Calculated properties

zinc blende AlN:P with P on 4.17% of anion sites, supercell of Al48P2N46, σ_ij = 0 for all components by r2SCAN (remark: not checked against measurements) -> energy difference from the wurtzite phase, E − E_wurtzite 53.3 meV per formula unit
rs-GaN with 8.33 cation% Li and 8.33 cation% Ta, fully relaxed Ga40Li4Ta4N48 supercell, one special quasi-random structure by r2SCAN+rVV10 (remark: this method missed its lab check) -> energy difference from the wurtzite phase, E − E_wurtzite 534.2 meV per formula unit
Mg-W codoped zincblende AlN with 6.25% and 2.08% of the cations replaced, respectively, fully relaxed Al44Mg3WN48 supercell, one special quasi-random structure by r2SCAN+rVV10 (remark: not checked against measurements) -> energy difference from the wurtzite phase, E − E_wurtzite 40.2 meV per formula unit
layered hexagonal (held flat) GaN with Zn on 4.17% of the cation sites and Sn on 4.17% of the cation sites, stress-free, one quasi-random Ga44Zn2Sn2N48 cell by r2SCAN+rVV10 (remark: not checked against measurements) -> energy difference from the wurtzite phase, E − E_wurtzite 462.3 meV per formula unit
Na-In codoped zincblende ZnO with 25% and 25% of the cations replaced, respectively, fully relaxed Zn24Na12In12O48 supercell, one special quasi-random structure by PBEsol (remark: not checked against measurements; a structure has almost no gap, so the k-mesh may be too coarse) -> energy difference from the wurtzite phase, E − E_wurtzite 42.9 meV per formula unit
AlN in the flat-layer P6_3/mmc-type hexagonal structure (planarity imposed), with Zn on 8.33% and Sn on 8.33% of cation sites, fully relaxed Al40Zn4Sn4N48 supercell, one special quasi-random structure by LDA (remark: not checked against measurements) -> energy difference from the wurtzite phase, E − E_wurtzite 231.8 meV per formula unit
h-BN-like BeO with 25% Mg substitution on the cation sublattice, layers constrained to be planar, fully relaxed Be36Mg12O48 supercell, one special quasi-random structure by HSE06 on r2SCAN+rVV10 geometries (remark: not checked against measurements) -> energy difference from the wurtzite phase, E − E_wurtzite 228.4 meV per formula unit
Li-Sc codoped zincblende ZnO with 4.17% and 4.17% of the cations replaced, respectively, fully relaxed Zn44Li2Sc2O48 supercell, one special quasi-random structure by r2SCAN+rVV10 (remark: not checked against measurements) -> energy difference from the wurtzite phase, E − E_wurtzite 28.1 meV per formula unit